Calculated properties

Q: What does GGA-PBEsol give for VTaGe2Si2 in Cm?
A: The ⟨dNN⟩ (V site, 10-fold coordination) is 2.641 Å.